An F atom (bonded to Mo; F-Mo 1.85 Å) of intact adsorbed MoF6 on wurtzite (B4) ZnO with a bare (101̄0) surface (adsorbed at an areal density of 0.75/nm²) was studied in HSE06 ΔSCF on r²SCAN+rVV10 geometries (remark: not checked against measurements; at best metastable, as a reacted form is lower; a bond of the surface opens; less sure, as electrons probably drifted into a level that the hole pulls down), where its ΔBE(F 1s) vs. F bonded to Mo in MoF₆(g) equals -3.44 eV.